DFT results

With phonons alone in r²SCAN, at 300 K, we obtain for CsRbCl in R3m (spin-orbit: if heavy) a phonon-limited electrical resistivity at 300 K (r2SCAN, including any spin-orbit correction) of 12.94 μΩ·cm and an electronic mean free path ℓ at T = 300 K from r²SCAN, with any spin–orbit coupling correction included of 46.2 nm.

With the Boltzmann equation for a metal (on r²SCAN's electron-phonon coupling, with PBEsol's spin-orbit correction), we obtain for Ta2WRe in Cmmm (spin-orbit: if heavy) a phonon-limited electrical resistivity at 300 K (r2SCAN, including any spin-orbit correction) of 7.08 μΩ·cm, an e-ph-limited resistivity at 300 K, minimised over current direction of 6.72 μΩ·cm, a ratio of the largest to the smallest principal resistivity of 1.12, an electronic mean free path ℓ at T = 300 K from r²SCAN, with any spin–orbit coupling correction included of 18.9 nm, a Drude relaxation time at 300 K (r2SCAN, with any spin-orbit correction) of 20.1 fs and a 300 K resistivity of 8-nm-wide square nanowires from r2SCAN, corrected for spin-orbit interaction where applicable of 18.2 μΩ·cm.

Calculations on LaRu2Ga2B in P4/mmm (spin-orbit: if heavy) with phonons alone in r²SCAN, at 300 K yield a phonon-limited electrical resistivity at 300 K (r2SCAN, including any spin-orbit correction) of 26.60 μΩ·cm and an electronic mean free path ℓ at T = 300 K from r²SCAN, with any spin–orbit coupling correction included of 12.5 nm.

With phonons alone in r²SCAN, at 300 K, we obtain for CaSc4B4ON2 in P-3m1 (spin-orbit: if heavy) a phonon-limited electrical resistivity at 300 K (r2SCAN, including any spin-orbit correction) of 42.56 μΩ·cm and an electronic mean free path ℓ at T = 300 K from r²SCAN, with any spin–orbit coupling correction included of 6.8 nm.

With phonons alone in r²SCAN, at 300 K, we obtain for Ba3Nb4O12 in Im-3m (spin-orbit: if heavy) a phonon-limited electrical resistivity at 300 K (r2SCAN, including any spin-orbit correction) of 18.99 μΩ·cm and an electronic mean free path ℓ at T = 300 K from r²SCAN, with any spin–orbit coupling correction included of 12.5 nm.

With the Boltzmann equation for a metal (on r²SCAN's electron-phonon coupling, with PBEsol's spin-orbit correction), we obtain for CaHfSb in P4/nmm (spin-orbit: if heavy) a phonon-limited electrical resistivity at 300 K (r2SCAN, including any spin-orbit correction) of 26.30 μΩ·cm, an e-ph-limited resistivity at 300 K, minimised over current direction of 18.23 μΩ·cm, a ratio of the largest to the smallest principal resistivity of 12.52, an electronic mean free path ℓ at T = 300 K from r²SCAN, with any spin–orbit coupling correction included of 17.3 nm, a Drude relaxation time at 300 K (r2SCAN, with any spin-orbit correction) of 23.7 fs and a 300 K resistivity of 8-nm-wide square nanowires from r2SCAN, corrected for spin-orbit interaction where applicable of 39.3 μΩ·cm.

With phonons alone in r²SCAN, at 300 K, we obtain for LiCa2Mg3 in P6_3/mmc (spin-orbit: if heavy) a phonon-limited electrical resistivity at 300 K (r2SCAN, including any spin-orbit correction) of 11.68 μΩ·cm and an electronic mean free path ℓ at T = 300 K from r²SCAN, with any spin–orbit coupling correction included of 12.8 nm.

Calculations on YZr2B6 in P6/mmm (spin-orbit: if heavy) with phonons alone in r²SCAN, at 300 K yield a phonon-limited electrical resistivity at 300 K (r2SCAN, including any spin-orbit correction) of 9.86 μΩ·cm and an electronic mean free path ℓ at T = 300 K from r²SCAN, with any spin–orbit coupling correction included of 21.8 nm.